crystal  space group  system  functional  remark  result  experiment
CoO2Pt delafossite  -  Cu-for-Pt substitution, 1/7 substitution  HSE03  doubtful: the average over energy may be far from the value at the Fermi level itself, and can even change the other way  D(E) averaged from about 0.4 eV below to about 0.4 eV above EF 0.066 states/eV per atom  -
ZrI2 (zirconium(II) iodide)  -  Br-for-I substitution (site 1 of 2) in a sheet, 1/24 substitution  WC  doubtful  ionisation energy 3.88 eV  -
Al3Ca2Rh  #194  -  r²SCAN-L  -  D(E) averaged from about 0.4 eV below to about 0.4 eV above EF 0.492 states/eV per atom  -
Al4CoCu2  #8  (010) surface plane, 4.1-Å-thick slab  HSE06  -  theoretical band gap Eg 0.00 eV  -
Co3Pd  #194  (10-10) surface plane, 8.9-Å-thick slab  WC  -  vacuum work function 4.84 eV  -
Ag3CuHf4Mg4Zn4  #215  -  PET-OMat-S (machine-learned potential)  -  cell volume per atom 17.9 Å^3/atom  -
Fe3SiW2  #194  -  r2SCAN  doubtful  cell volume per atom 12.6 Å^3/atom  -
GaMnNiRh  #216  -  PBEsol  without LO-TO splitting  top zone-centre optical mode 249 1/cm  -
Pd3Ti2  #63  -  HSE06  -  D(E) averaged from about 0.2 eV below to about 0.2 eV above EF 0.489 states/eV per atom  -
N3NbTiW  #156  neutral N vacancy (next to 3 Nb and 3 W), pure-element reservoirs, 24-atom supercell  PBEsol  -  energy of formation 3.86 eV  -
CdS (cadmium(II) sulfide)  #160  (11-20) surface plane, 6.2-Å-thick slab  HSE12s  -  EA 3.70 eV  CdS (P63mc): electron affinity 4.5 eV
Ge2Si5Sn  #156  P-for-Si substitution (site 4 of 10), 1/30 substitution  r²SCAN+rVV10  -  energy of substitution 0.39 eV  -
Cu4Pt  #139  (110) surface plane, 3.9-Å-thick slab  r2SCAN  -  surface energy σ 1.83 J m-2  -
Ag5Pt7  #10  -  PET-OMAD-S (machine-learned potential)  -  polycrystalline shear modulus in the Voigt-Reuss-Hill approximation 53.23 GPa; Hill-averaged Young's modulus 146.1 GPa; isotropic Poisson ratio (VRH) 0.373; longitudinal wave velocity of the polycrystalline aggregate 3.932 km s⁻¹; polycrystalline transverse sound velocity 1.772 km s⁻¹; Debye temperature from elastic wave velocities 238.3 K  -
Cd3Hg4MgTe8  #25  neutral Hg antisite on the Cd site (site 1 of 3), pure-element reservoirs, 32-atom supercell  r2SCAN  -  energy of formation 0.76 eV  -
LaPt4Al3  R-3m  Sn substituting for Al (8-fold site), 1 in 21  SOGGA  -  D(E) averaged from about 0.4 eV below to about 0.4 eV above EF 0.312 states/eV per atom  -
Y3Se2S2  C2/m  (001) surface, 6.8 Å film  BEEF-vdW  -  D(E) averaged from about 0.2 eV below to about 0.2 eV above EF 0.391 states/eV per atom  -
Cd2Sr  #74  (110) surface plane, 8.5-Å-thick slab  HSE06  -  vacuum work function 3.01 eV  -
La6Rh2CoPt  R3  -  LDA  -  D(E) averaged from about 0.4 eV below to about 0.4 eV above EF 0.740 states/eV per atom  -
AuIrLa3  #63  -  PBEsol  -  D(E) averaged from about 0.2 eV below to about 0.2 eV above EF 0.854 states/eV per atom  -
CaWO4  I41/a  Se substituting for W, 10% Se  r2SCAN  -  theoretical widest band gap in the vicinity of the Fermi level 4.643 eV; theoretical highest occupied to lowest unoccupied eigenvalue gap 4.643 eV  -
MnNi2  #141  (001) surface plane, 10.8-Å-thick slab  r2SCAN  -  vacuum work function 4.65 eV  -
Mo2SSe3  Pmm2  neutral Se vacancy (site 3 of 3), 48-atom cell, from the pure elements  PET-OMat-S (machine-learned potential)  doubtful: it includes the strain energy of another functional's geometry  energy of formation 2.64 eV  -
HgInPd2Sc4  #12  -  PBEsol  -  cell volume per atom 19.4 Å^3/atom  -